* bare W(110), reaction WOCl4 → WOCl3* + Cl* at a full inhibitor layer of butanethiol (bound by BuSH → C4H9* + S* + ½ H2; 2.7 per nm²), less one molecule per cell,, 1.48 nm² cell, gas at 10 Pa: transition-state theory on optB88-vdW//r²SCAN+rVV10 (remark: not checked against measurements; an unconfirmed saddle; the product can fall back, so it assumes a further step that takes 1 s; with estimated vibrations) common logarithm of the net per-site reaction rate in s⁻¹ at 250 °C, competition from other reactions ignored 2.5, common logarithm of the net per-site reaction rate in s⁻¹ at 400 °C, competition from other reactions ignored 1.9, common logarithm of the net per-site reaction rate in s⁻¹ at 550 °C, competition from other reactions ignored 1.6
* a-Al$_2$O$_3$ slab with 7.2 surface OH per nm², reaction OH* + imidazole → N2C3H3* + H2O, 10 Pa gas pressure, 1.11 nm² cell: transition-state theory on HSE06-D3(BJ)//r²SCAN+rVV10 (remark: r2SCAN+rVV10 missed its lab check on sticking probabilities; one patch of a glass that a learned potential made; other bonds change too; the slab has a lower form) common logarithm of the net per-site reaction rate in s⁻¹ at 150 °C, competition from other reactions ignored -10.2, common logarithm of the net per-site reaction rate in s⁻¹ at 250 °C, competition from other reactions ignored -5.3, common logarithm of the net per-site reaction rate in s⁻¹ at 350 °C, competition from other reactions ignored -3.4, common logarithm of the net per-site reaction rate in s⁻¹ at 450 °C, competition from other reactions ignored -2.5
* a-SiO$_2$ slab with 4.1 surface OH per nm², reaction nPrCOOH → C4H7O2* + H* (by O-H scission, opening one of the surface's Si-O bonds; nPrCOOH = butanoic acid), 10 Pa gas pressure, 1.45 nm² cell: transition-state theory on HSE06-D3(BJ)//r²SCAN+rVV10 (remark: r2SCAN+rVV10 missed its lab check on sticking probabilities; one patch of a glass that a learned potential made; the product can fall back, so it assumes a further step that takes 1 s; the slab has a lower form; with estimated vibrations) common logarithm of the net per-site reaction rate in s⁻¹ at 150 °C, competition from other reactions ignored -6.9, common logarithm of the net per-site reaction rate in s⁻¹ at 250 °C, competition from other reactions ignored -7.7, common logarithm of the net per-site reaction rate in s⁻¹ at 350 °C, competition from other reactions ignored -8.8, common logarithm of the net per-site reaction rate in s⁻¹ at 450 °C, competition from other reactions ignored -9.6
* bare Ru(0001), reaction CoCp(CO)2 → Co(C5H5)(CO)* + CO* (CoCp(CO)2 = dicarbonyl(cyclopentadienyl)cobalt) at a full inhibitor layer of butanethiol (bound by BuSH → C4H9S* + ½ H2; 5.7 per nm²), 1.57 nm² cell, gas at 10 Pa: transition-state theory on optB88-vdW//r²SCAN+rVV10 (remark: not checked against measurements; a spectator ligand has slipped on or left its metal; the inhibitors move aside, over an unknown barrier; the product can fall back, so it assumes a further step that takes 1 s; the top may be a constrained point on the way into the layer; with estimated vibrations) common logarithm of the net per-site reaction rate in s⁻¹ at 150 °C, competition from other reactions ignored -38.7, common logarithm of the net per-site reaction rate in s⁻¹ at 250 °C, competition from other reactions ignored -34.1, common logarithm of the net per-site reaction rate in s⁻¹ at 350 °C, competition from other reactions ignored -31.0